In experiments on unstrained ZnO (P63mc), the electron mass is 0.24 m_e (298 K). According to PBEsol, wurtzite zinc oxide (P6$_{3}$mc) ((0001)-plane biaxial strain: +3.6%) has a m$_{e}$* of 0.13 m₀.
According to PBEsol, BeZnS$_{2}$ (P$\bar{4}$m2) has a m$_{e}$* of 0.40 m₀.
According to mBJ, ZnGeN2 (R-3m) has a m$_{e}$* of 0.37 m₀.
At the WC level, ordered Ge$_{0.25}$Si$_{0.75}$ (P3m1) ((0001)-plane biaxial strain: -0.8%) (remark: doubtful) shows a m$_{e}$* of 0.23 m₀.